Simulation summary

[DFT-r2SCAN] MgAl₂O₄ spinel in Fd3̄m, #227, Fe_Al, 1 out of 16: total magnetization of the cell = 5 μB, maximum site-projected spin moment = 4.137 μB
[TPSS] NaAgN₂O₄ in Fdd2, #43, Va_O× (3-fold site), periodic cell with 32 atoms: total magnetization of the cell = 2 μB, maximum site-projected spin moment = 0.728 μB
[DD-r2SCANH] TlBr₂I in C2/m, #12, Se_Br, 1 out of 16: total magnetization of the cell = 1 μB, maximum site-projected spin moment = 0.463 μB
[DFT (LDA)] Al₄P₂AsSb in I4̄, #82, Se_P (site 1 of 2), 1 out of 8 (remark: doubtful): total magnetization of the cell = 0.001 μB, maximum site-projected spin moment = 0.000 μB
[r2SCAN+D3(BJ)-ATM] La2Si2O7 in C2/m, N substituting for O (site 1 of 3), 1 in 21: total magnetization of the cell = 1 μB, maximum site-projected spin moment = 0.605 μB
[DFT-PBEsol] Zr₃GeO₈ in Fmm2, #42, H_O (4-fold site), 1 out of 16: total magnetization of the cell = 1 μB, maximum site-projected spin moment = 0.222 μB
[DFT-HSE06] InAlB4N6 in P3m1, Pb substituting for Al, 1 in 4 (remark: doubtful): total magnetization of the cell = 0.500 μB, maximum site-projected spin moment = 0.176 μB
[OFR2] BaCrS3 in P63/mmc, Sb substituting for Cr, 1 in 6 (remark: doubtful: the result may owe much to the strain of another method's geometry): total magnetization of the cell = 9.035 μB
[DFT-r2SCAN] K₃ReC₄N₄O₂ in P1̄, #2, Ga_C (site 1 of 2), 1 out of 8: total magnetization of the cell = 1 μB, maximum site-projected spin moment = 0.657 μB
[PBEsol+SOC] hafnium tungsten iridium oxide Hf₂WIrO₈ in Cmmm, #65, Va_O× (next to 2 Hf and 1 Ir), periodic cell with 24 atoms: total magnetization of the cell = 0.079 μB, maximum site-projected spin moment = 0.046 μB
[DFT-r2SCAN] barium nickel oxide Ba₆Ni₅O₁₅ in R32, #155, Ca_Ba (8-fold site), 1 out of 6: total magnetization of the cell = 2.001 μB, maximum site-projected spin moment = 1.616 μB
[DFT-r2SCAN] H₂MnP₂O₇ in C2/c, #15, Cr_Mn, 1 out of 4: total magnetization of the cell = 19 μB, maximum site-projected spin moment = 4.369 μB
[DFT (LDA)] Ag2BiO3 in Pnn2, Zn substituting for Ag (3-fold site), 1 in 8 (remark: doubtful): total magnetization of the cell = 0.000 μB, maximum site-projected spin moment = 0.000 μB
[r2SCAN+D3(BJ)-ATM] Bi₂Se₂ClI in P3m1, #156, Ti_Bi (6-fold site), 1 out of 8: total magnetization of the cell = 1 μB, maximum site-projected spin moment = 0.899 μB
[DFT-PBEsol] barium mercury sulfide Ba₂HgS₃ in Pnma, #62, Sb_S (site 1 of 3), 1 out of 24: total magnetization of the cell = 1 μB, maximum site-projected spin moment = 0.313 μB
[mTASK] hafnium zirconium titanium sulfide Hf₂ZrTi₂S₁₀ in P3m1, #156, Br_S (site 8 of 10), 1 out of 30 (remark: doubtful): total magnetization of the cell = 0.372 μB, maximum site-projected spin moment = 0.119 μB